PBEsol gives CsBi4Te6 (C2/m) (+2% biaxial strain in the (100) plane, other dimensions held) a mean electron effective mass of 0.17 m_e. HSE06 gives AgLuKFrCl6 (F-43m) an onset of strong absorption (10 per μm) of 6.109 eV, a reflectance at 589 nm of 7.004 %, a refractive index at 589 nm of 1.720, an extinction coefficient at 589 nm of 0.000, a refractive index at 193 nm of 2.166 and an extinction coefficient at 193 nm of 0.289. DD-r2SCANH gives C6H28N6S6Ge2 (P-1) a calculated smallest direct gap of 5.031 eV. PET-OMat-S (machine-learned potential) gives BiSn2SbS5 (Cmc21) a lowest optical phonon at the zone centre (negative if imaginary) of -25.19 cm⁻¹.